Computed values

Ba6Sc3AlO12 (space group Amm2) by r²SCAN -> mean separation ⟨d⟩ between scandium and its 5 closest neighbors 2.080 Å